First-principles data

crystal	space group	case	theory	remark	result
beta-AuSe	C2/m, no. 12	-	HISS+SOC	doubtful	calculated direct band gap 1.835 eV
WSi2C3	Imm2, no. 44	+0.75% uniaxial strain along [001]	PBEsol	-	calculated E_g 0.00 eV
Cd2Hg2ZnS5	I-4m2, no. 119	-1.5% biaxial strain in the (001) plane, other dimensions held	r2SCAN	-	E_strained − E_unstrained 4.601 meV/atom; average in-plane stress (tensile positive) -2.093 GPa
Hf2MoPt	Fm-3m	-	SevenNet-l3i5 (machine-learned potential)	-	lowest zone-center optical phonon frequency (negative if imaginary) 64.66 cm^-1
Ti8CO	Fm-3m, no. 225	-	MACE-MPA-0 (machine-learned potential)	-	heat of formation -0.73 eV/atom
TiRhNi2	I4/mmm	on the lattice of TiRhCu2	r2SCAN+rVV10	-	DOS near E_F (about ±0.2 eV) 0.638 states/eV per atom; mean Fermi speed 2.715 10⁵ m/s; electron spin polarization in an energy window around E_F -50.73 %; largest on-site spin moment 0.582 Bohr magnetons
Na2MgHgF6	R3, no. 146	-	PET-MAD-S 1.6 (machine-learned potential)	without LO-TO splitting	maximum zone-center phonon frequency (no LO-TO splitting) 470 cm^-1
SrClI	P4/nmm	on the lattice of SrBrI	HSE06	-	calculated E_g 4.75 eV